First-principles data

Crystal; Space group; Case; Functional; Remark; CBM effective mass [m_0]
InGaAlP3; P3m1; under biaxial strain of +1.5% in the (11-20) plane; PBE+D3(BJ); -; 0.11
KNiPS4; P42/mnm; +3% biaxial strain in the (001) plane, other dimensions held; DFT (PBEsol); -; 1.35
ordered Ti0.5Zr0.5O2; R-3m; at 9 gigapascals; LAK; -; 1.07
MgCd2Hg3S6; P3m1; -; DFT (r2SCAN); -; 0.09
AlGa3B4N4P4; P-6m2; -; PBE+D3(BJ); doubtful: the gap is so narrow that the bands may be inverted; 0.11
Ba2PbTiO6; Fm-3m; -; DFT (PBE); -; 0.37
Sn3ZnO4; -; two-dimensional structure, isotropic in-plane strain of +1.5%; DFT (PBEsol); -; 0.60
HfSnSSe3; P3m1; -; DFT (PBE); -; 0.39
YGaN2; Pmc21; using the InGaN2 cell parameters; DFT (PBEsol); -; 0.28
ScGa2AlO6; R3; -; DFT (LDA); -; 0.36
A-La2O3; -; -; DFT (LDA); doubtful; 1.30
Li6SbBi; R-3m; under biaxial strain of +1% in the (0001) plane; RPBE; -; 0.34
Sn2ZrGeS4Se4; C2; -; DFT (PBEsol); -; 0.75
2H-WSe2; -; under biaxial strain of -3% in the (0001) plane; GLLB-SC; -; 0.38
In2Ga6Te3Se5; P3m1; -; r2SCAN+D3(BJ); -; 0.13
CuBiCl4; C2/m; -; DFT (PBE); -; 0.70
SrTi2GeO6; P4/mmm; -; mBJ; doubtful; 0.75
Sc2YAlO6; R3; -; DFT (PBE); doubtful; 1.82
ordered Sn0.25Si0.75C; P-43m; -; DFT (PBE); -; 0.56
Li2NbAsO6; R3; -; DFT (LDA); -; 1.16
BaPbSn2O6; Amm2; under biaxial strain of -0.5% in the (001) plane; DFT (PBEsol); -; 0.24
ordered Ga0.2Al0.8P; R3m; -; DFT (r2SCAN); -; 0.33
B2PN; -; two-dimensional structure, uniaxial ε = +1.6% along the shortest lattice translation; DFT (PBE); doubtful: the differences between the cells may be largely numerical noise or rounding; 0.56
LiBeAs; P4/nmm; +1% uniaxial strain along [100]; GLLB-SC; -; 0.33